Simulation summary

Q: What does r2SCAN+rVV10 give for a surface O atom (bonded to 2 Zr, and to Hf of the adsorbate; 0.2 Å below the adsorbate-free surface's top heavy atom) beside the adsorbed product of the step O-H* + O-Hf(NEtMe)3* → (O)2Hf(NEtMe)2* + HNEtMe (earlier: Hf(NEtMe)4 binds at O-H and loses NEtMe as HNEtMe) on hydroxyl-covered monoclinic ZrO2(001) with a bridging OH density of 7.5 × 10¹⁴ cm⁻² (0.93 nm⁻² coverage) (remark: the product may have lower forms)?
A: The shortest bond length O-Zr is 2.15 Å, the longest bond length O-Zr is 2.17 Å and the bond length O-Hf (to the adsorbate) is 1.98 Å.